First-principles data

Within GGA-PBE, Mn2STe in R3m (+2.25% shear strain between [0001] and [11-20]) is found to have a theoretical band gap of 0.0 eV. Within GGA-PBEsol, monoclinic VP2O7 in #14 is found to have a net magnetic moment of 0.1 μB per atom. Within MACE-MPA-0 (machine-learned potential), hexagonal Li6FePb2 in #189 is found to have a shear modulus (Hill average) of 8.73 GPa, a Young's modulus (Hill average) of 23.52 GPa, an elastic constant C11 of 48.39 GPa, an elastic constant C12 of 12.21 GPa, an elastic constant C13 of 11.11 GPa and an elastic constant C33 of 65.27 GPa. Na2ScTe2F in Cmmm was studied in WC, where its theoretical band gap equals 0.2 eV. Within GGA-PBEsol, hexagonal CdGeAs4C2 in #187 is found to have a formation energy of 0.8 eV per atom. rhombohedral Ti2WFe9 in #160 was studied in GGA-PBE, where its net magnetic moment equals 1.3 μB per atom. orthorhombic AuNi3 in #47 was studied in EAM (force field), where its bulk modulus equals 137 GPa. trigonal Al3P2As in #156 (+1.5% biaxial strain in the (10-10) plane) was studied in PET-MAD-S 1.6 (machine-learned potential), where its energy relative to the unstrained cell equals 4.778 meV/atom and its mean in-plane stress, positive in tension equals 2.301 GPa.